Formula; Symmetry; Method; Result
AlGaZnS₄; I4̄; r2SCAN; "effective e_33 along the optimum direction 0.16 C/m²; highest longitudinal piezoelectric charge constant d 1.8 pC/N; maximum piezoelectric strain constant in shear 3.8 pC/N; absolute hydrostatic piezoelectric constant d_h 0.0 pC/N; largest longitudinal piezoelectric voltage constant 25.7 mV m/N; highest electromechanical coupling constant K² (thickness mode) 0.3 %"
ScZn₂SbO₆; R3; r2SCAN; "effective e_33 along the optimum direction 0.89 C/m²; highest longitudinal piezoelectric charge constant d 3.7 pC/N; maximum piezoelectric strain constant in shear 6.1 pC/N; absolute hydrostatic piezoelectric constant d_h 3.9 pC/N; largest longitudinal piezoelectric voltage constant 24.1 mV m/N; highest electromechanical coupling constant K² (thickness mode) 1.7 %"
NiLaTeO₆; C2; r²SCAN+U and HSE06; "effective e_33 along the optimum direction 0.61 C/m²; highest longitudinal piezoelectric charge constant d 7.5 pC/N; maximum piezoelectric strain constant in shear 17.0 pC/N; absolute hydrostatic piezoelectric constant d_h 1.8 pC/N; largest longitudinal piezoelectric voltage constant 46.3 mV m/N; highest electromechanical coupling constant K² (thickness mode) 1.0 %"
In₂ScBiO₆; R3; r2SCAN; "effective e_33 along the optimum direction 0.38 C/m²; highest longitudinal piezoelectric charge constant d 6.4 pC/N; maximum piezoelectric strain constant in shear 9.4 pC/N; absolute hydrostatic piezoelectric constant d_h 2.0 pC/N; largest longitudinal piezoelectric voltage constant 28.9 mV m/N; highest electromechanical coupling constant K² (thickness mode) 0.3 %"
Na₃Y₃B₄O₁₂; P6₃mc; r2SCAN; "effective e_33 along the optimum direction 0.65 C/m²; highest longitudinal piezoelectric charge constant d 7.3 pC/N; maximum piezoelectric strain constant in shear 6.6 pC/N; absolute hydrostatic piezoelectric constant d_h 4.7 pC/N; largest longitudinal piezoelectric voltage constant 70.5 mV m/N; highest electromechanical coupling constant K² (thickness mode) 3.9 %"
Y3GaO6; Cmc21; r2SCAN; "effective e_33 along the optimum direction 0.27 C/m²; highest longitudinal piezoelectric charge constant d 2.3 pC/N; maximum piezoelectric strain constant in shear 5.6 pC/N; absolute hydrostatic piezoelectric constant d_h 0.4 pC/N; largest longitudinal piezoelectric voltage constant 19.2 mV m/N; highest electromechanical coupling constant K² (thickness mode) 0.3 %"
In₂CdGeN₄; I4̄2m; r2SCAN; "effective e_33 along the optimum direction 0.71 C/m²; highest longitudinal piezoelectric charge constant d 3.8 pC/N; maximum piezoelectric strain constant in shear 6.9 pC/N; absolute hydrostatic piezoelectric constant d_h 0.0 pC/N; largest longitudinal piezoelectric voltage constant 31.9 mV m/N; highest electromechanical coupling constant K² (thickness mode) 1.6 %"
γ-In₂Se₃; P6₁; r²SCAN+rVV10 and r²SCAN; "effective e_33 along the optimum direction 0.23 C/m²; highest longitudinal piezoelectric charge constant d 6.3 pC/N; maximum piezoelectric strain constant in shear 6.2 pC/N; absolute hydrostatic piezoelectric constant d_h 4.5 pC/N; largest longitudinal piezoelectric voltage constant 37.6 mV m/N; highest electromechanical coupling constant K² (thickness mode) 0.8 %"
AgAlCr4S8; F-43m; r²SCAN and PBEsol+U; "effective e_33 along the optimum direction 0.14 C/m²; highest longitudinal piezoelectric charge constant d 1.6 pC/N; maximum piezoelectric strain constant in shear 2.8 pC/N; absolute hydrostatic piezoelectric constant d_h 0.0 pC/N; largest longitudinal piezoelectric voltage constant 14.9 mV m/N; highest electromechanical coupling constant K² (thickness mode) 0.1 %"
ZnMnTe2; P-4m2; r²SCAN+rVV10 and PBEsol+U; "effective e_33 along the optimum direction 0.04 C/m²; highest longitudinal piezoelectric charge constant d 0.9 pC/N; maximum piezoelectric strain constant in shear 3.2 pC/N; absolute hydrostatic piezoelectric constant d_h 0.0 pC/N; largest longitudinal piezoelectric voltage constant 9.8 mV m/N; highest electromechanical coupling constant K² (thickness mode) 0.0 %"
InB₅O₁₀H₂; C2; r2SCAN; "effective e_33 along the optimum direction 1.19 C/m²; highest longitudinal piezoelectric charge constant d 2.8 pC/N; maximum piezoelectric strain constant in shear 2.8 pC/N; absolute hydrostatic piezoelectric constant d_h 3.3 pC/N; largest longitudinal piezoelectric voltage constant 28.7 mV m/N; highest electromechanical coupling constant K² (thickness mode) 3.5 %"
TiCu₄S₄; I4̄2m; r2SCAN; "effective e_33 along the optimum direction 0.16 C/m²; highest longitudinal piezoelectric charge constant d 1.9 pC/N; maximum piezoelectric strain constant in shear 4.2 pC/N; absolute hydrostatic piezoelectric constant d_h 0.0 pC/N; largest longitudinal piezoelectric voltage constant 20.7 mV m/N; highest electromechanical coupling constant K² (thickness mode) 0.2 %"
NaNpO₅C; Pmn2₁; r²SCAN and HSE06; "effective e_33 along the optimum direction 0.35 C/m²; largest longitudinal piezoelectric voltage constant 337 mV m/N; highest electromechanical coupling constant K² (thickness mode) 2.4 %; maximum e_31,f of a clamped film 0.54 C/m²"
monoclinic Ga₂S₃; -; r2SCAN; "effective e_33 along the optimum direction 0.20 C/m²; highest longitudinal piezoelectric charge constant d 3.3 pC/N; maximum piezoelectric strain constant in shear 5.9 pC/N; absolute hydrostatic piezoelectric constant d_h 1.3 pC/N; largest longitudinal piezoelectric voltage constant 43.4 mV m/N; highest electromechanical coupling constant K² (thickness mode) 0.7 %"
SnAg₂SiS₄; Pmn2₁; r2SCAN; "effective e_33 along the optimum direction 0.45 C/m²; absolute hydrostatic piezoelectric constant d_h 2.3 pC/N; highest electromechanical coupling constant K² (thickness mode) 2.6 %; maximum e_31,f of a clamped film 0.51 C/m²; maximum piezoelectric energy-harvesting figure of merit (FOM) 2.9 GPa"
Cd₂SeS; I4̄2d; r²SCAN+rVV10 and r²SCAN; "effective e_33 along the optimum direction 0.32 C/m²; highest longitudinal piezoelectric charge constant d 6.9 pC/N; maximum piezoelectric strain constant in shear 12.0 pC/N; absolute hydrostatic piezoelectric constant d_h 0.0 pC/N; largest longitudinal piezoelectric voltage constant 79.4 mV m/N; highest electromechanical coupling constant K² (thickness mode) 1.3 %"
Al₂Zn₃Te₆; R3; r²SCAN+rVV10 and r²SCAN; "effective e_33 along the optimum direction 0.10 C/m²; highest longitudinal piezoelectric charge constant d 2.0 pC/N; maximum piezoelectric strain constant in shear 3.5 pC/N; absolute hydrostatic piezoelectric constant d_h 1.6 pC/N; largest longitudinal piezoelectric voltage constant 23.2 mV m/N; highest electromechanical coupling constant K² (thickness mode) 0.2 %"
wurtzite-derived WZn₃N₄; -; r2SCAN; "effective e_33 along the optimum direction 0.62 C/m²; highest longitudinal piezoelectric charge constant d 3.7 pC/N; maximum piezoelectric strain constant in shear 5.1 pC/N; absolute hydrostatic piezoelectric constant d_h 0.0 pC/N; largest longitudinal piezoelectric voltage constant 29.4 mV m/N; highest electromechanical coupling constant K² (thickness mode) 1.1 %"
YZrO3; C2; r2SCAN; "effective e_33 along the optimum direction 0.72 C/m²; highest longitudinal piezoelectric charge constant d 4.1 pC/N; maximum piezoelectric strain constant in shear 9.1 pC/N; absolute hydrostatic piezoelectric constant d_h 1.5 pC/N; largest longitudinal piezoelectric voltage constant 17.7 mV m/N; highest electromechanical coupling constant K² (thickness mode) 0.9 %"
BaAu2GeSe2S2; C2; r²SCAN+rVV10 and r²SCAN; "effective e_33 along the optimum direction 0.19 C/m²; highest longitudinal piezoelectric charge constant d 5.9 pC/N; absolute hydrostatic piezoelectric constant d_h 0.3 pC/N; largest longitudinal piezoelectric voltage constant 46.6 mV m/N; highest electromechanical coupling constant K² (thickness mode) 0.6 %; maximum thickness-shear electromechanical coupling coefficient k² 2.4 %"
AlGaCu₂Se₄; I4̄2m; r2SCAN; "effective e_33 along the optimum direction 0.02 C/m²; highest longitudinal piezoelectric charge constant d 0.2 pC/N; maximum piezoelectric strain constant in shear 0.6 pC/N; absolute hydrostatic piezoelectric constant d_h 0.0 pC/N; largest longitudinal piezoelectric voltage constant 2.0 mV m/N; highest electromechanical coupling constant K² (thickness mode) 0.0 %"
KCdCO₃F; P6̄c2; r2SCAN; "effective e_33 along the optimum direction 0.15 C/m²; highest longitudinal piezoelectric charge constant d 3.9 pC/N; maximum piezoelectric strain constant in shear 7.9 pC/N; absolute hydrostatic piezoelectric constant d_h 0.0 pC/N; largest longitudinal piezoelectric voltage constant 50.1 mV m/N; highest electromechanical coupling constant K² (thickness mode) 0.4 %"
GaBe₂CuTe₄; I4̄2m; r²SCAN+rVV10 and r²SCAN; "effective e_33 along the optimum direction 0.17 C/m²; highest longitudinal piezoelectric charge constant d 1.9 pC/N; maximum piezoelectric strain constant in shear 3.9 pC/N; absolute hydrostatic piezoelectric constant d_h 0.0 pC/N; largest longitudinal piezoelectric voltage constant 20.9 mV m/N; highest electromechanical coupling constant K² (thickness mode) 0.3 %"
Sb₂TeS₂; R3m; r²SCAN+rVV10 and r²SCAN; "effective e_33 along the optimum direction 4.13 C/m²; highest longitudinal piezoelectric charge constant d 114 pC/N; maximum piezoelectric strain constant in shear 221 pC/N; absolute hydrostatic piezoelectric constant d_h 17.6 pC/N; largest longitudinal piezoelectric voltage constant 127 mV m/N; highest electromechanical coupling constant K² (thickness mode) 8.7 %"
SnHgK₂Se₄; I4̄2m; r²SCAN+rVV10 and r²SCAN; "effective e_33 along the optimum direction 0.14 C/m²; highest longitudinal piezoelectric charge constant d 5.4 pC/N; maximum piezoelectric strain constant in shear 11.6 pC/N; absolute hydrostatic piezoelectric constant d_h 0.0 pC/N; largest longitudinal piezoelectric voltage constant 58.3 mV m/N; highest electromechanical coupling constant K² (thickness mode) 0.5 %"
AgMg₃C₄O₁₂; C2; r²SCAN and HSE06; "effective e_33 along the optimum direction 0.27 C/m²; highest longitudinal piezoelectric charge constant d 1.9 pC/N; maximum piezoelectric strain constant in shear 3.8 pC/N; absolute hydrostatic piezoelectric constant d_h 1.8 pC/N; largest longitudinal piezoelectric voltage constant 27.2 mV m/N; highest electromechanical coupling constant K² (thickness mode) 0.5 %"
La6ZnGe2S14; P3; r2SCAN; "effective e_33 along the optimum direction 0.95 C/m²; highest longitudinal piezoelectric charge constant d 17.4 pC/N; maximum piezoelectric strain constant in shear 21.2 pC/N; absolute hydrostatic piezoelectric constant d_h 2.3 pC/N; largest longitudinal piezoelectric voltage constant 60.5 mV m/N; highest electromechanical coupling constant K² (thickness mode) 3.4 %"
Cd₄Te₃Se; Pmm2; r²SCAN+rVV10 and r²SCAN; "effective e_33 along the optimum direction 0.14 C/m²; highest longitudinal piezoelectric charge constant d 3.4 pC/N; maximum piezoelectric strain constant in shear 6.0 pC/N; absolute hydrostatic piezoelectric constant d_h 0.1 pC/N; largest longitudinal piezoelectric voltage constant 36.4 mV m/N; highest electromechanical coupling constant K² (thickness mode) 0.3 %"
Au₂GeS₃; Cmc2₁; r²SCAN+rVV10 and r²SCAN; "effective e_33 along the optimum direction 0.10 C/m²; highest longitudinal piezoelectric charge constant d 2.5 pC/N; maximum piezoelectric strain constant in shear 3.7 pC/N; absolute hydrostatic piezoelectric constant d_h 2.2 pC/N; largest longitudinal piezoelectric voltage constant 33.8 mV m/N; highest electromechanical coupling constant K² (thickness mode) 0.2 %"
AgCd2AlSe4; I-42m; r²SCAN+rVV10 and r²SCAN; "effective e_33 along the optimum direction 0.29 C/m²; highest longitudinal piezoelectric charge constant d 6.4 pC/N; maximum piezoelectric strain constant in shear 13.0 pC/N; absolute hydrostatic piezoelectric constant d_h 0.0 pC/N; largest longitudinal piezoelectric voltage constant 75.5 mV m/N; highest electromechanical coupling constant K² (thickness mode) 1.1 %"
Ga₂ZnTeSe₃; P1; r²SCAN+rVV10 and r²SCAN; "effective e_33 along the optimum direction 0.16 C/m²; highest longitudinal piezoelectric charge constant d 2.0 pC/N; maximum piezoelectric strain constant in shear 2.9 pC/N; absolute hydrostatic piezoelectric constant d_h 0.5 pC/N; largest longitudinal piezoelectric voltage constant 22.2 mV m/N; highest electromechanical coupling constant K² (thickness mode) 0.3 %"
Nb₇TaLi₈O₂₄; R3; r2SCAN; "effective e_33 along the optimum direction 4.70 C/m²; highest longitudinal piezoelectric charge constant d 37.8 pC/N; maximum piezoelectric strain constant in shear 75.4 pC/N; absolute hydrostatic piezoelectric constant d_h 6.3 pC/N; largest longitudinal piezoelectric voltage constant 69.8 mV m/N; highest electromechanical coupling constant K² (thickness mode) 26.5 %"